When the (010) YTaN2O surface [No. 26] (6.1-Å-thick slab) is calculated with DFT-r2SCAN, the ionisation energy is 5.35 eV.
When the (001) ZnTiO3 surface [No. 2] (10.0-Å-thick slab) is calculated with DFT-HSE06, the ionisation energy is 8.42 eV.